{"compound": "sodium silver manganese iodide (NaAgMnI4)", "space_group": "No. 82", "method": "r2SCAN+U+rVV10", "electrons per atom (filled shells, Ag 4d)": 9.9, "band centre from the valence band top (filled shells, Ag 4d) [eV]": -2.57, "electrons per atom (filled shells, Mn 3d)": 5.3, "band centre from the valence band top (filled shells, Mn 3d) [eV]": -3.80, "electrons per atom (filled shells, I 5p)": 5.6, "band centre from the valence band top (filled shells, I 5p) [eV]": -1.76}
{"compound": "Au4 Br3 Cl1 Cs8", "space_group": "No. 166", "method": "r2SCAN+rVV10", "electrons per atom (filled shells, Cl 3p)": 5.8, "band centre from the valence band top (filled shells, Cl 3p) [eV]": -1.72}